First-principles data

Sr₃ZnGe₃Si₂ (P6̄2m)
functional: PBEsol
bulk modulus B: 46 GPa

Zr₃SSe₃Te₂ (P3m1)
functional: rVV10
bulk modulus B: 33 GPa

MgZr₃Cu₂NiAl₂ (Amm2)
functional: PET-OMat-S (machine-learned potential)
bulk modulus B: 109 GPa

Ga₅P₂As₂Sb (I4̄m2)
functional: r²SCAN
bulk modulus B: 74 GPa

barium strontium lead sulfide (BaSr₂Pb₃S₆) (C2/m)
functional: MACE-MPA-0+D3(BJ) (machine-learned potential)
bulk modulus B: 50 GPa

Lu₂AsO₂ (I4/mmm)
functional: PBEsol
bulk modulus B: 86 GPa

Ga₂AlAs₂Sb₅ (R3m)
functional: MACE-MPA-0 (machine-learned potential)
bulk modulus B: 38 GPa

Mg2CdZn2Se5 (R3m)
functional: PET-OMat-S (machine-learned potential)
bulk modulus B: 48 GPa